Calculated properties

At the r2SCAN+rVV10 level, Rb2SiOS2 (C2/m) shows a mean Bader basin volume (Rb) of 28.9 Å³, a mean Bader basin volume (Si) of 4.5 Å³, a mean Bader basin volume (O) of 20.0 Å³ and a mean Bader basin volume (S) of 38.2 Å³.
At the r2SCAN+U level, Mo$_5$Fe$_4$CoSr$_{10}$O$_{30}$ (P1) shows a mean Bader basin volume (Sr) of 15.8 Å³, a mean Bader basin volume (Co) of 8.7 Å³, a mean Bader basin volume (Fe) of 8.5 Å³, a mean Bader basin volume (Mo) of 8.3 Å³ and a mean Bader basin volume (O) of 12.7 Å³.
At the r2SCAN+rVV10 level, intermetallic Zr$_2$InBi$_2$ (P4/mbm) shows a mean Bader basin volume (Zr) of 17.0 Å³, a mean Bader basin volume (In) of 27.8 Å³ and a mean Bader basin volume (Bi) of 31.9 Å³.
At the DFT-r2SCAN level, yttrium gallium silicide (Y$_4$Ga$_2$Si$_5$) (P2/m) shows a mean Bader basin volume (Y) of 16.0 Å³, a mean Bader basin volume (Ga) of 20.7 Å³ and a mean Bader basin volume (Si) of 23.3 Å³.
At the DFT-r2SCAN level, intermetallic Ca$_2$RhAl$_3$ (P6$_3$/mmc) shows a mean Bader basin volume (Ca) of 13.9 Å³, a mean Bader basin volume (Rh) of 33.0 Å³ and a mean Bader basin volume (Al) of 19.1 Å³.
At the DFT-r2SCAN level, Zr$_2$GeAs (R$\bar{3}$m) shows a mean Bader basin volume (Zr) of 14.7 Å³, a mean Bader basin volume (Ge) of 26.0 Å³ and a mean Bader basin volume (As) of 26.4 Å³.
At the r2SCAN+U level, bismuth manganese tin oxide (Bi$_2$MnSnO$_6$) (R3) shows a mean Bader basin volume (Bi) of 18.8 Å³, a mean Bader basin volume (Mn) of 10.2 Å³, a mean Bader basin volume (Sn) of 10.3 Å³ and a mean Bader basin volume (O) of 13.5 Å³.
At the DFT-r2SCAN level, BaZn12 (I4/mmm) shows a mean Bader basin volume (Ba) of 24.4 Å³ and a mean Bader basin volume (Zn) of 16.0 Å³.
According to DFT-r2SCAN, intermetallic TiNbGaAl (Pmmm) has a mean Bader basin volume (Ti) of 11.2 Å³, a mean Bader basin volume (Nb) of 18.5 Å³, a mean Bader basin volume (Ga) of 19.8 Å³ and a mean Bader basin volume (Al) of 14.5 Å³.
According to r2SCAN+rVV10, francium potassium thallium bromide (Fr$_2$KTlBr$_6$) (Fm$\bar{3}$m) has a mean Bader basin volume (Fr) of 47.9 Å³, a mean Bader basin volume (K) of 19.3 Å³, a mean Bader basin volume (Tl) of 18.7 Å³ and a mean Bader basin volume (Br) of 42.1 Å³.
At the DFT-r2SCAN level, intermetallic Ba$_2$MgPd$_3$Sn$_4$ (P$\bar{4}$m2) shows a mean Bader basin volume (Ba) of 26.9 Å³, a mean Bader basin volume (Mg) of 7.7 Å³, a mean Bader basin volume (Pd) of 25.2 Å³ and a mean Bader basin volume (Sn) of 29.1 Å³.
At the DFT-r2SCAN level, rubidium lithium tin oxide (Rb$_2$Li$_2$SnO$_4$) (C2/m) shows a mean Bader basin volume (Rb) of 21.9 Å³, a mean Bader basin volume (Li) of 2.8 Å³, a mean Bader basin volume (Sn) of 10.7 Å³ and a mean Bader basin volume (O) of 15.6 Å³.
According to r2SCAN+rVV10, rubidium thallium antimonide (RbTlSb) (C2/m) has a mean Bader basin volume (Rb) of 29.2 Å³, a mean Bader basin volume (Tl) of 37.4 Å³ and a mean Bader basin volume (Sb) of 42.7 Å³.
According to r2SCAN+rVV10, C$_{18}$H$_{12}$Br$_5$Fe$_2$N$_6$S$_6$ (R3) has a mean Bader basin volume (Fe) of 10.2 Å³, a mean Bader basin volume (C) of 11.0 Å³, a mean Bader basin volume (N) of 11.4 Å³, a mean Bader basin volume (H) of 5.5 Å³, a mean Bader basin volume (S) of 25.4 Å³ and a mean Bader basin volume (Br) of 41.2 Å³.
According to DFT-r2SCAN, intermetallic La$_4$InGa$_2$ (R$\bar{3}$m) has a mean Bader basin volume (La) of 28.2 Å³, a mean Bader basin volume (In) of 32.0 Å³ and a mean Bader basin volume (Ga) of 34.2 Å³.
According to r2SCAN+rVV10, CaLa2SnN (P4/mmm) has a mean Bader basin volume (Ca) of 14.7 Å³, a mean Bader basin volume (La) of 24.2 Å³, a mean Bader basin volume (Sn) of 47.4 Å³ and a mean Bader basin volume (N) of 16.4 Å³.
At the DFT-r2SCAN level, zirconium rhodium germanide (Zr$_3$Rh$_4$Ge$_4$) (Immm) shows a mean Bader basin volume (Zr) of 14.2 Å³, a mean Bader basin volume (Rh) of 17.9 Å³ and a mean Bader basin volume (Ge) of 16.8 Å³.
According to DFT-r2SCAN, magnesium palladium arsenide (MgPd$_3$As) (C2/m) has a mean Bader basin volume (Mg) of 5.5 Å³, a mean Bader basin volume (Pd) of 18.1 Å³ and a mean Bader basin volume (As) of 18.3 Å³.
According to r2SCAN+rVV10, C$_{30}$H$_{26}$N$_4$S$_4$ (P$\bar{1}$) has a mean Bader basin volume (C) of 10.3 Å³, a mean Bader basin volume (H) of 6.0 Å³, a mean Bader basin volume (N) of 14.8 Å³ and a mean Bader basin volume (S) of 25.5 Å³.
According to r2SCAN+rVV10, intermetallic BaCaNi$_3$ (P3m1) has a mean Bader basin volume (Ba) of 37.2 Å³, a mean Bader basin volume (Ca) of 31.9 Å³ and a mean Bader basin volume (Ni) of 17.8 Å³.
At the r2SCAN+rVV10 level, lanthanum indium telluride (La$_5$InTe$_4$) (I4/m) shows a mean Bader basin volume (La) of 25.2 Å³, a mean Bader basin volume (In) of 44.0 Å³ and a mean Bader basin volume (Te) of 43.0 Å³.
According to DFT-r2SCAN, Ni5GaP (P4/mmm) has a mean Bader basin volume (Ni) of 11.0 Å³, a mean Bader basin volume (Ga) of 11.2 Å³ and a mean Bader basin volume (P) of 12.4 Å³.
According to DFT-r2SCAN, strontium lanthanum hafnium oxide (SrLa$_2$HfO$_6$) (R3) has a mean Bader basin volume (Sr) of 16.5 Å³, a mean Bader basin volume (La) of 19.7 Å³, a mean Bader basin volume (Hf) of 10.3 Å³ and a mean Bader basin volume (O) of 15.5 Å³.
At the r2SCAN+U level, Cs3Cu2F7 (I4/mmm) shows a mean Bader basin volume (Cs) of 31.4 Å³, a mean Bader basin volume (Cu) of 9.1 Å³ and a mean Bader basin volume (F) of 13.5 Å³.